Simulation summary

When Sr2CrRuO6 (R-3) is calculated with r²SCAN+U, the formation energy is -2.47 eV/atom.
We ran DFT (r2SCAN) on PbSe$_2$ (I4/mcm, no. 140) and found that its formation energy is -0.41 eV/atom.
We ran PBE0 on BaO$_4$W (P4/nbm, no. 125) and found that its formation energy is -2.66 eV/atom. Experiment gives BaO4W (I41/a) a formation enthalpy of -407.7 kcal/mol, or -2.947 eV/atom (298 K).
When Cr$_2$Li$_2$MgO$_5$ (C2, no. 5) is calculated with r²SCAN+U, the formation energy is -2.53 eV/atom.
We ran DFT (r2SCAN) on PrMg2PdGe (I4/mmm, tetragonal) and found that its formation energy is -0.73 eV/atom.
When ordered CdTe$_{0.5}$Se$_{0.5}$ (P3m1, no. 156) is calculated with rev-vdW-DF2, the formation energy is -0.46 eV/atom.
When As$_6$Rh$_3$Ru$_4$Zr$_4$ (I4/mmm, no. 139) is calculated with DFT (PBE), the formation energy is -0.72 eV/atom.
When CaInAlTe4 (I-4) is calculated with HSEsol, the formation energy is -0.81 eV/atom.
We ran DFT (PBE) on BC$_2$LiMg$_2$ (P4$_2$/mnm, no. 136) and found that its formation energy is -0.05 eV/atom.
We ran DFT (PBE) on Ga$_9$Ni$_7$ (P$\bar{3}$1m, no. 162) and found that its formation energy is -0.38 eV/atom.
We ran r²SCAN+rVV10 on AgCuK$_2$O$_4$ (Pmmm, no. 47) and found that its formation energy is -0.99 eV/atom.
When AgFeRa$_2$S$_4$ (P2$_1$/m, no. 11) is calculated with r²SCAN+rVV10, the formation energy is -1.43 eV/atom.
We ran r²SCAN+rVV10 on FeH$_2$O$_2$ (Cc, no. 9) and found that its formation energy is -1.13 eV/atom. In experiments on FeH2O2 (P-3m1), the formation enthalpy is -1.1778 eV/atom (298 K).
When AgFeO$_7$V$_2$ (P$\bar{1}$, no. 2) is calculated with r²SCAN+U, the formation energy is -1.93 eV/atom.
When B$_2$Ru$_3$Sm (P6/mmm, no. 191) is calculated with DFT (r2SCAN), the formation energy is -0.48 eV/atom.
When Au$_2$Cs$_4$Pd (I$\bar{4}$2d, no. 122) is calculated with DFT (PBE), the formation energy is -0.16 eV/atom.
We ran r²SCAN+U on CaCo$_2$O$_4$ (Fd$\bar{3}$m, no. 227) and found that its formation energy is -1.75 eV/atom.
When Be$_5$MgN$_4$ (P2/m, no. 10) is calculated with DFT (PBE), the formation energy is -1.00 eV/atom.
We ran r²SCAN+U on CrMnO$_6$Sr$_2$ (P4/mmm, no. 123) and found that its formation energy is -2.57 eV/atom.
We ran r²SCANh on O$_4$ScW (P$\bar{1}$, no. 2) and found that its formation energy is -2.89 eV/atom.
When MnSr$_3$Te$_4$ (R$\bar{3}$m, no. 166) is calculated with r²SCAN+rVV10, the formation energy is -1.61 eV/atom.
We ran r²SCAN+rVV10 on BaO$_6$Pd$_3$ (C2/m, no. 12) and found that its formation energy is -1.02 eV/atom.
We ran r²SCAN+rVV10 on CuI$_6$Nb (Amm2, no. 38) and found that its formation energy is -0.41 eV/atom.
We ran DFT (PBEsol) on Rh2Pt (Fddd) and found that its formation energy is -0.01 eV/atom.
When O$_5$V$_2$ (C2, no. 5) is calculated with DFT (r2SCAN), the formation energy is -2.40 eV/atom. Experiment gives O5V2 (Pmmn) a formation enthalpy of -373 kcal/mol (298 K).
When Li$_2$MgO$_2$ (Fdd2, no. 43) is calculated with DFT (r2SCAN), the formation energy is -2.26 eV/atom.
We ran DFT (r2SCAN) on hexagonal Cl$_3$CsMg (P6$_3$/mmc, no. 194) and found that its formation energy is -2.28 eV/atom.
We ran DFT (r2SCAN) on Br$_5$Pb$_2$Rb (I4/mcm, no. 140) and found that its formation energy is -1.33 eV/atom.
When GaCl (Fm-3m) is calculated with r²SCAN+U+rVV10, the formation energy is -0.65 eV/atom.
We ran r²SCAN+rVV10 on Ba5Tl2Bi (I4/mcm) and found that its formation energy is -0.68 eV/atom.
When PtPb2 (I4/mmm) is calculated with DFT (PBE), the formation energy is -0.10 eV/atom.
When As$_2$F$_2$GeO$_4$ (P1, no. 1) is calculated with DFT (PBE), the formation energy is -1.62 eV/atom.